anatase (titanium dioxide), Hᵢ–N(O) center, charge +1, spin 1/2, about Cs symmetry, nucleus: O with 3 Ti at 1.83 to 2.01 Å, 4.28 Å from the atom with the most spin by HSE (remark: this charge is never the stable one) → principal ¹⁷O hyperfine value (smallest in size) 0.22 MHz, principal ¹⁷O hyperfine value (middle in size) 0.35 MHz, principal ¹⁷O hyperfine value (largest in size) -8.75 MHz, core-polarization part of the isotropic ¹⁷O hyperfine coupling 2.48 MHz
the reaction HCl* → Cl* + H* on Al/Ni-terminated NiAl(110) precovered with 8.5 O per nm², 0.94 nm² cell by rev-vdW-DF2 (remark: this method missed its lab check on clean surfaces' barriers; the barrier may be too high, as the path starts above the reactants' lowest state; the surface itself rearranges; the layer rearranges into a higher form than its reference, and a lower one may exist) → activation barrier from the adsorbed reactant 0.72 eV, energy of the transition state relative to the gas-phase reactant 0.45 eV, energy of the transition state less that on the clean surface, both relative to the gas 0.54 eV
polar o-phase (Pca21) ZrO₂ (101) film with 4 layers of metal ions and vacuum on both sides, c-axis polarization, 1×2 surface periodicity, positive face gaining and negative face losing 1 O²⁻ per 74 Å² by r2SCAN+rVV10 (remark: not checked against measurements; it may have no barrier to the lower form; only metastable) → surface energy (mean of both faces) 1.91 J/m², energy relative to the bulk monoclinic (P21/c) phase 1142.4 meV per cation, energy change from the bare film (per pair of charges put on the faces, negative if favorable) -0.506 eV, energy above the lowest structure found for this film 53 meV per cation, vacuum level at the polarization's positive face minus that at its negative face -0.03 eV, change in ionisation energy from the bare film (from the bulk band edge, mean of both faces) 0.53 eV
amorphous multicomponent oxide with In, Ga and Zn cations in a mole ratio of 1:3:6, O atom (bonded to 1 Ga and 2 Zn; 2.51 Å from the defect) at an O vacancy (charge +2; the missing O was bonded to 1 In and 3 Zn; nearest metals Zn at 2.2 Å, In at 2.4 Å, Zn at 2.8 Å, Ga at 3.0 Å and Zn at 3.0 Å) by r²SCAN (remark: such values missed their lab check; a learned potential made the glass) → quadrupole coupling C_Q of ¹⁷O 3.45 MHz, field-gradient asymmetry η 0.38
orthorhombic Pca2₁ HfO₂, (111)-oriented film, ε = -2% (biaxial), monodomain, x1 along the long cell axis, x3 along P referenced to fluorite by DFT-LDA (remark: not checked against measurements) → piezoelectric constant e33 -1.88 C/m², piezoelectric constant e31 -1.01 C/m², piezoelectric constant e32 -1.47 C/m², piezoelectric constant e15 -0.09 C/m², piezoelectric constant e24 0.75 C/m²
clean ruthenium (0001) surface, ordered monolayer of the alkyne C14H26 (R-C≡CH → RCC* + ½ H2, R = dodecyl), Γ = 4.54 molecules nm⁻², 2/cell by BEEF-vdW on rev-vdW-DF2 geometries (remark: not checked against measurements) → reaction energy per molecule (from the uncoated surface and the gas, negative if favourable) -2.71 eV, work function of the uncoated surface 5.23 eV
amorphous Ga₂O₃ (a-Ga₂O₃), O atom (bonded to 3 Ga at 1.81 to 1.97 Å), defect-free quenched configuration #2 by LAK on r2SCAN geometries (remark: such values missed their lab check; a learned potential made the glass) → quadrupole coupling C_Q of ¹⁷O 4.92 MHz
InP (space group F-43m) doped with 6.1×10²⁰ cm⁻³ Te occupying 3.12% of the P sublattice, periodically repeated neutral impurity, at the pure host's r2SCAN+rVV10 lattice constants, SOC not included by TASK on r2SCAN geometries (remark: the same calculation in HSE06 missed its lab check; the sampled k-points may miss some valleys) → Fermi level above the valence band edge 2.543 eV, rise of the absorption edge 0.805 eV, optical effective mass of the electrons 0.283 m_e, unscreened plasma energy 1.73 eV